monoclinic Na2LaBiS4 (space group P2/m, monoclinic) by LDA => volume 23 Å³/atom